Calculated properties

Formula  System  Method  Remark  Result
amorphous Si3N4 with 4.3 NH2 and 4.3 NH per nm²  reaction Ru(C6H6)(chd) → Ru(C6H6)* + chd (Ru(C6H6)(chd) = (benzene)(1,3-cyclohexadiene)ruthenium) at a full inhibitor layer of acetic acid (bound by AcOH + NH2* → C2H3O2* + NH3; 4.3 per nm²), less one molecule per cell,, 1.16 nm² cell, gas at 10 Pa  transition-state theory on r²SCAN+rVV10  not checked against measurements; from a constrained structure, not a true saddle; its edge-sharing tetrahedra may be unusually reactive; one patch of a glass that a learned potential made; the constraint may raise the top; the slab has a lower form; with estimated vibrations  lg(r_net / s⁻¹) per site, competing pathways excluded, T = 150 °C -32.6; lg(r_net / s⁻¹) per site, competing pathways excluded, T = 250 °C -26.5; lg(r_net / s⁻¹) per site, competing pathways excluded, T = 350 °C -22.4
methylated amorphous SiO2 (a model of SiOCH), with 2.8 Si-CH3 and 1.4 OH per nm²  reaction O-H* + Ru(EtCp)2 → O-Ru(EtCp)* + EtCpH (Ru(EtCp)2 = bis(ethylcyclopentadienyl)ruthenium) at a full inhibitor layer of (dimethylamino)dimethyl(3,3,3-trifluoropropyl)silane (bound by SiMe2(C2H4CF3)(NMe2) + H* → SiC5H10F3* + C2H7N; 0.7 per nm²), 1.45 nm² cell, gas at 10 Pa  transition-state theory on optB88-vdW//r²SCAN+rVV10  not checked against measurements; an unconfirmed saddle; includes a rearrangement of the surface; one patch of a glass that a learned potential made; the slab may have a lower form; with estimated vibrations  lg(r_net / s⁻¹) per site, competing pathways excluded, T = 150 °C -20.8; lg(r_net / s⁻¹) per site, competing pathways excluded, T = 250 °C -16.0; lg(r_net / s⁻¹) per site, competing pathways excluded, T = 350 °C -13.1
amorphous HfO2 with 6.7×10¹⁴ OH/cm²  reaction iPrOH → OiPr* + H* (by O-H scission; iPrOH = isopropanol), 1.19 nm² cell, gas at 10 Pa  transition-state theory on r²SCAN+rVV10  this method missed its lab check on sticking probabilities; one patch of a glass that a learned potential made; the product can fall back, so it assumes a further step that takes 1 s; with estimated vibrations  lg(r_net / s⁻¹) per site, competing pathways excluded, T = 150 °C -1.0; lg(r_net / s⁻¹) per site, competing pathways excluded, T = 250 °C -2.7; lg(r_net / s⁻¹) per site, competing pathways excluded, T = 350 °C -4.4; lg(r_net / s⁻¹) per site, competing pathways excluded, T = 450 °C -5.6
amorphous Al2O3 with 7.2 OH per nm²  reaction C2H5O* + H2O → EtOH + OH* at a full inhibitor layer of ethanol (bound by EtOH + OH* → C2H5O* + H2O; 5.4 per nm²), 1.11 nm² cell, gas at 10 Pa  transition-state theory on HSE06-D3(BJ)//r²SCAN+rVV10  r2SCAN+rVV10 missed its lab check on layers' densities and losses; one patch of a glass that a learned potential made; the loss may only thin the layer; the reference surface relaxed to a lower form; the slab has a lower form  lg(r_net / s⁻¹) per site, competing pathways excluded, T = 150 °C -0.6; lg(r_net / s⁻¹) per site, competing pathways excluded, T = 250 °C -0.3; lg(r_net / s⁻¹) per site, competing pathways excluded, T = 350 °C -0.1; lg(r_net / s⁻¹) per site, competing pathways excluded, T = 450 °C 0.0